[r2SCAN+U+rVV10 fit to orders] MnGeO₄ (I4₁md), transition: Néel: Weiss temperature θ from a fit to spin-configuration energies = -72 K